Calculated properties

PBEsol gives a (0 0 1)-oriented surface of monoclinic Cs2ZrCl4Br2 in No. 12 (12.2 Å film) an ionization potential of 6.50 eV.